Simulation summary

tungsten(VI) oxide (WO3) (space group P6mm) was studied in an independent-particle absorption spectrum (r2SCAN+D4, shifted to HSE06's gap) (remark: on HSE06's gap), where its V-number equals 17.3. Within an independent-particle absorption spectrum (r2SCAN+rVV10, shifted to HSE06's gap), LiBeCl3 (space group C2/m) (gap: HSE06, wavelength: 589, thickness: 500) is found to have a V-number of 55.7. Hf3O8Th (space group P-42m) was studied in r2SCAN with independent particles and HSE06's gap, where its V-number equals 49.0. WOCl4 (space group P4) was studied in an independent-particle absorption spectrum (r2SCAN+D4, shifted to HSE06's gap) (remark: on HSE06's gap), where its V-number equals 5.7. corundum-type indium(III) oxide (space group R-3c) was studied in an independent-particle absorption spectrum (r2SCAN, shifted to G0W0's gap), where its V-number equals 22.9, its variation of the optical absorption onset with polarisation equals 0.12 eV, its photovoltaic efficiency limit for an absorber thickness of 500 nm equals 1.9 %, its absorption coefficient at 315 nm equals 8.71 per μm, its refractive-index anisotropy at 315 nm equals 0.101 and its real part of the complex refractive index at 315 nm equals 2.29. Experiment gives In2O3 (Ia-3) a refractive index of 2.05 (298 K, at photon energy near the band gap). Within r2SCAN with independent particles and HSE06's gap, rhombohedral LAO (space group R-3c) is found to have a V-number of 45.8. ordered Zr0.5Ti0.5O2 (space group I-4m2) was studied in an independent-particle absorption spectrum (r2SCAN, shifted to G0W0's gap), where its V-number equals 24.3, its variation of the optical absorption onset with polarisation equals 0.68 eV, its photovoltaic efficiency limit for an absorber thickness of 500 nm equals 0.0 %, its absorption coefficient at 315 nm equals 0.00 per μm, its refractive-index anisotropy at 315 nm equals 0.247 and its real part of the complex refractive index at 315 nm equals 2.46. Measurements on Zr0.5Ti0.5O2 (Pbcn) find a refractive index of 2.2 (film, at 500 nm). Within r2SCAN with independent particles and HSE06's gap, zircon-type BNbO4 is found to have a V-number of 27.1. RbSn2F5 (space group Imm2) was studied in an independent-particle absorption spectrum (r2SCAN+rVV10, shifted to HSE06's gap) (remark: on HSE06's gap), where its V-number equals 19.6 and its absorption coefficient at 240 nm equals 69.99 per μm. lithium tetrafluoroaluminate (LiAlF4) (space group Cccm) (gap: HSE06, wavelength: 589, thickness: 500) was studied in an independent-particle absorption spectrum (r2SCAN, shifted to HSE06's gap), where its V-number equals 140.3. Ba2Br3CdI3 (space group P31m) (gap: HSE06, wavelength: 589, thickness: 500) was studied in an independent-particle absorption spectrum (r2SCAN+rVV10, shifted to HSE06's gap), where its V-number equals 13.1. Within an independent-particle absorption spectrum (r2SCAN, shifted to G0W0's gap), GaIO3Ti (space group R-3) is found to have a V-number of 28.2, a variation of the optical absorption onset with polarisation of 0.02 eV, a photovoltaic efficiency limit for an absorber thickness of 500 nm of 0.0 %, an absorption coefficient at 315 nm of 0.00 per μm, a refractive-index anisotropy at 315 nm of 0.309 and a real part of the complex refractive index at 315 nm of 2.09.